Simulation summary

- hydrogen interstitial in low-density a-InGaZnO₄ with a density of 5.24 g cm⁻³, simulation cell of 168 atoms, sample ID 6: HISS (remark: a learned potential made the glass; not checked against measurements; corrected for the glass's own relaxation) energy below the CB edge at which the formation energies of the most stable +1 site and the most stable -1 site cross (hydride only for charge -1) -0.22 eV, thermodynamic (+1/-1) level measured downwards from the conduction band minimum, with the site optimized separately for each charge state -0.05 eV